First-principles data

Compound, System, Functional, Remark, Result
β-Si₃N₄(0001) carrying 6.0 F nm⁻² and 6.0 NH nm⁻², "surface F atom (bonded to Si, and to Hf of the adsorbate; level with the adsorbate-free surface's top heavy atom) beside intact adsorbed HfCl4, θ = 0.67 nm⁻²", HSE06 ΔSCF on r²SCAN+rVV10 geometries, "its lab check passed, but had no case like this", "core-level F 1s binding energy (from the vacuum level of the adsorbate-free surface, calibrated to one measured line) 692.45 eV"
clean m-ZrO₂(1̄11), "F atom (bonded to B, and to Zr of the surface; one of 2 alike) of intact adsorbed BF3, θ = 0.75 nm⁻²", HSE06 ΔSCF on r²SCAN+rVV10 geometries, "its lab check passed, but had no case like this", "core-level F 1s binding energy (from the vacuum level of the adsorbate-free surface, calibrated to one measured line) 691.12 eV"
"aminated m-HfO₂(001) surface with bridging NH₂ and bridging OH coverages of 3.8 and 3.8 nm⁻², respectively", "F atom (in C4F5; bonded to C; F-C 1.36 Å) of reacted hexafluorobutadiene (split into C4F5 (on O) and F (on Hf)), θ = 0.95 nm⁻²", PBEsol ΔSCF on r²SCAN+rVV10 geometries, "its lab check passed, but had no case like this; the surface is metastable, as it has a lower form; other products may be lower; less sure, as electrons probably drifted into a level that the hole pulls down", "core-level F 1s binding energy (from the vacuum level of the adsorbate-free surface, calibrated to one measured line) 691.63 eV"
"dimer-reconstructed Si₀.₅Ge₀.₅(100) bearing OH on Si and H on Ge in all dimers, in an alternating left-right pattern along the row", "F atom (in C4F6; bonded to C; F-C 1.31 Å; one of 3 alike) of reacted hexafluorobutadiene (inserted into a surface Ge-Si bond), θ = 0.82 nm⁻²", PBEsol ΔSCF on r²SCAN+rVV10 geometries, "its lab check passed, but had no case like this; one random arrangement of the alloy; other products may be lower; less sure, as electrons probably drifted into a level that the hole pulls down", "core-level F 1s binding energy (from the vacuum level of the adsorbate-free surface, calibrated to one measured line) 692.99 eV"
SiO2 on the polar faces of 4H-SiC, added F atom (bonded to 1 Si at 1.60 Å; 1.1 Å into the amorphous SiO2 from the interface at the Si face (0001) of 4H-SiC) at an O vacancy with added F (charge 0; spin moment 1 μB; 1.0 Å into the amorphous SiO2 from the interface at the Si face (0001) of 4H-SiC) in a stack, r²SCAN ΔSCF on HSE06 geometries, atoms' shifts narrowly missed their lab check; one small model of the interface; the mean of any spin-split line, "core-level F 1s binding energy (from the valence band maximum of 4H-SiC, calibrated to one measured line) 685.94 eV"
bilayer of a-Al₂O₃ on top of a-In₃GaZn₂O₈, added F atom (bonded to 2 Al at 1.80 to 1.97 Å with an angle of 103°; 5.1 Å into the amorphous Al2O3 from the interface) at an O vacancy with added F (charge +1; 5.1 Å into the amorphous Al2O3 from the interface) in a stack, r²SCAN ΔSCF on HSE06 geometries, atoms' shifts narrowly missed their lab check; one small model of the interface, "core-level F 1s binding energy (on a scale that puts the mean O 1s line of the amorphous Al2O3 at 531 eV, calibrated to one measured line of each element) 687.25 eV"
pristine Co(0001), "F atom (in F4W; bonded to W, and to Co of the surface; one of 2 alike) of the adsorbed product of the step WF5* → WF4* + F* (earlier: WF6 dissociates at its bond to F), θ = 1.19 nm⁻²", r²SCAN ΔSCF on r²SCAN+rVV10 geometries, "its lab check passed, but had no case like this; the product may have lower forms", "core-level F 1s binding energy (from the Fermi level, calibrated to one measured line) 684.63 eV"
bilayer of a-HfO₂ on top of a-In₂O₃, added F atom (bonded to 3 In at 2.30 to 2.35 Å; 3.3 Å into the amorphous In2O3 from the interface) at an O vacancy with added 2 F (charge 0; 5.5 Å into the amorphous In2O3 from the interface) in a stack, r²SCAN ΔSCF on HSE06 geometries, atoms' shifts narrowly missed their lab check; one small model of the interface; includes a wider rearrangement of the stack, "core-level F 1s binding energy (from the valence band maximum of amorphous In2O3, calibrated to one measured line) 682.10 eV"
hydroxylated wurtzite ZnO(0001) (5.6 bridging OH/nm²), "F atom (bonded to C; one of 6 alike) of intact adsorbed hexafluoroacetylacetone (enol), θ = 0.92 nm⁻²", r²SCAN ΔSCF on r²SCAN+rVV10 geometries, "its lab check passed, but had no case like this; the slab has an unscreened polarization field; the slab's own field lowers the top's lines by roughly 0.2 eV against the substrate's; a bond of the surface opens", "core-level F 1s binding energy (from the vacuum level of the adsorbate-free surface, calibrated to one measured line) 691.19 eV"
clean (101̄0) surface of AlN, "F atom (bonded to C, and to Al of the surface; F-C 1.50 Å, F-surface Al 1.95 Å) of intact adsorbed hexafluoroacetylacetone (enol), θ = 1.08 nm⁻²", HSE06 ΔSCF on r²SCAN+rVV10 geometries, "its lab check passed, but had no case like this; at best metastable, as a reacted form is lower", "core-level F 1s binding energy (from the vacuum level of the adsorbate-free surface, calibrated to one measured line) 692.76 eV"
pseudomorphic Al0.25Ga0.75N on GaN(0001), added F atom (bonded to 3 Ga at 2.19 Å; 1.6 Å into the GaN from the interface at the Ga face (0001) of GaN) at an N vacancy with added F (charge +2; 1.6 Å into the GaN from the interface at the Ga face (0001) of GaN) in a stack, HSE06 ΔSCF, atoms' shifts narrowly missed their lab check; one small model of the interface; the alloy is an ordered stand-in, "core-level F 1s binding energy (from the valence band maximum of GaN, calibrated to one measured line) 685.15 eV"
p(2×2) asymmetric-dimer reconstruction of clean Ge(100), "F atom (bonded to Ge of the surface; F-surface Ge 1.76 Å) of reacted SF4 (split into F2S (on Ge) and 2 × F (on Ge)), θ = 0.78 nm⁻²", r²SCAN ΔSCF on r²SCAN+rVV10 geometries, "its lab check passed, but had no case like this; other products may be lower", "core-level F 1s binding energy (from the vacuum level of the adsorbate-free surface, calibrated to one measured line) 688.86 eV"
pristine NiSi(010) in the Pnma setting with b as the smallest lattice parameter, "F atom (bonded to S; one of 3 alike) of intact adsorbed SF4, θ = 0.89 nm⁻²", RPBE ΔSCF on r²SCAN+rVV10 geometries, "its lab check passed, but had no case like this; the thin slab distorts; the surface is metastable, as it has a lower form; at best metastable, as a reacted form is lower", "core-level F 1s binding energy (from the Fermi level, calibrated to one measured line) 685.00 eV"
pristine Cu(100), "F atom (bonded to 2 Cu of the surface; one of 2 alike) of reacted F2 (split into 2 × F (on Cu)), θ = 0.99 nm⁻²", r²SCAN ΔSCF on r²SCAN+rVV10 geometries, "its lab check passed, but had no case like this; other products may be lower", "core-level F 1s binding energy (from the Fermi level, calibrated to one measured line) 682.80 eV"